When an O vacancy with added NH near the interface of amorphous HfO2 on amorphous In2O3 (6.5 Å into the amorphous In2O3 from interface 1) is calculated with HISS (remark: one site in one model; a metastable level in HSE06; the glass itself may hold the carrier; the passivant doesn't stay bonded at the defect; the same calculation in HSE06 missed its lab check), the transition level above valence band of amorphous In2O3 (+2/+1) is 2.12 eV.